DFT results

Hf3SeS5 (space group #157), atomically thin sheet, 2 layers thick
functional: PBE+D3(BJ)
cleaving energy: 0.4 J/m²

α-GeS, atomically thin sheet, 3 layers thick
functional: rev-vdW-DF2
cleaving energy: 0.5 J/m²